Simulation summary

According to r2SCAN+rVV10, ThOS (001) covered by VN (100) has a shortest distance across of 2.58 Å and an interface dipole of -0.806 eV.